DFT results

* reaction Rh(EtCp)(cod)* → Rh(cod)* + (EtCp)* on Rh(111) precovered with 7.6 O per nm², 1.57 nm² cell, cod: 1,5-cyclooctadiene: optB88-vdW//rev-vdW-DF2 (remark: the same calculation in rev-vdW-DF2 missed its lab check on clean surfaces' barriers; includes a transfer of charge that depends on the cell, and is probably overstated; the layer has a lower arrangement that the search missed; the layer rearranges into a higher form than its reference, and a lower one may exist; the search may have missed a lower arrangement of the layer; the saddle is mainly another motion than the bond's breaking) E_a from the adsorbed reactant 1.42 eV
* monoclinic HfO2(-111) fluorinated to 18.3 F atoms/nm², surface Hf atom (bonded to 3 O and 4 F, and to C of the adsorbate; 2.2 Å below the adsorbate-free surface's top heavy atom) beside intact adsorbed AlMe3, surface coverage 0.76 nm⁻²: r²SCAN on r²SCAN+rVV10 geometries (remark: the surface is metastable, as it has a lower form; partly dissociated, with a bond stretched by over 18%; at best metastable, as a reacted form is lower; a bond of the surface opens) atoms-in-molecules (AIM) charge on Hf in the ground state 2.64 e